First-principles data

With r²SCAN, we obtain for CaMn4Ga8 in I4/mmm, no. 139 a Mn–Ga nearest-neighbor distance of 2.59 Å and a Ca–Ga nearest-neighbor distance of 3.01 Å. With r²SCAN, we obtain for BaPdV2O8 in P-3, no. 147 an electron effective mass m* of 8.20 mₑ.